Q: What does HSE06 give for a dangling bond on a Ga atom bonded to three As, with Cl added, near the interface of Al2O3 on In0.5Ga0.5As(110) (interface 1 (upper (110) face of In0.5Ga0.5As under Al2O3), 1.1 Å into In0.5Ga0.5As) (remark: one site in one model; shallow levels aren't counted; a lower structure may be missing; the passivant also bonds to other atoms)?
A: The stable charge across the gap of In0.5Ga0.5As is 0.00 e.

Task: estimate the HSE06 result for V_In near the interface of coherently strained In0.5Ga0.5As on InP(001) (distance from interface 1 into InP = 6.7 Å, 4 bonds to P) (remark: one site in one model; shallow levels aren't counted; the defect moves or rebonds away from this site).
Answer: stable charge across the gap of In0.5Ga0.5As 1 e